Computed values

| crystal | case | method | Cl-H bond length in the molecule [Å] | largest displacement of an atom of the sheet [Å] | net spin moment [μB] |
|---|---|---|---|---|---|
| one HCl molecule on free-standing monolayer h-BN with a triangular 16-atom hole (ten B and six N) whose 12 rim atoms are replaced by O | the relaxed defect's two sides differ, and one is called the upper, in its physisorption well on the upper side | r²SCAN+rVV10 | 1.290 | 0.05 | 0.00 |